DFT results

At the r²SCAN+rVV10 level, the band of the O-H stretch of OH bonded to Si (2 modes per cell) at the reacting site before the step O-H* + SiMe2(NMe2)2 → O-SiMe2(NMe2)* + HNMe2 on Q³ α-cristobalite SiO2(101) surface (4.9 SiOH nm⁻²) (cell covering 1.6 square nanometres) (remark: not checked against measurements) shows an out-of-plane IR intensity per cell of 8.3 km/mol.

According to r²SCAN+rVV10, the band of the Ge-H stretch of GeH bonded to Si (one mode per cell) at the reacting site after the step GeH3* → GeH* + H2(g) (at two bonded surface atoms (Si-GeH3 and Si-H)) on H-terminated Si(110) (apart from the reaction site) (cell covering 1.3 square nanometres) (remark: not checked against measurements; this method's intensities are noisy on Si and Ge, and weak ones by twofold or more; the product may have lower forms) has an out-of-plane IR intensity per cell of 3.0 km/mol.

At the rev-vdW-DF2 level, the band of the Si-N stretch of NH2 bonded to Si (mixed with the motion of the slab's own bonds; one mode per cell) at the reacting site before the step N-MoF5* + N2H4 → N-MoF4(NHNH2)* + HF (earlier: MoF6 binds at N-H and loses F as HF; one surface proton had also moved) on (0001)-oriented β-Si3N4 with 6.0 NH2 and 6.0 NH surface species per nm² (cell covering 1.5 square nanometres) (remark: not checked against measurements; less sure, as it couples to atoms that were held) shows an out-of-plane IR intensity per cell of 14 km/mol.

At the GGA-PBEsol level, the band of the scissor of GeH2 bonded to two Ge (2 modes per cell) at the reacting site before the step H* + H* → H2(g) (with both atoms from the first of two neighbouring top atoms that aren't dimerised (GeH-H and GeH-H); each site atom also has an outer H) on H-covered Ge(001)-2×1 (2.6 nm² cell) (remark: not checked against measurements) shows an out-of-plane IR intensity per cell of 17 km/mol.